## HfO$_2$ (polar orthorhombic, No. 29) doped with Y and P on 3.12% and 3.12% of the cation sites respectively, relaxed lattice parameters and positions (zero stress), one Hf$_{30}$YPO$_{64}$ SQS, no configurational averaging
DFT (r2SCAN) results
remark: not checked against measurements
computed energy gap (counting any defect levels): 4.76 eV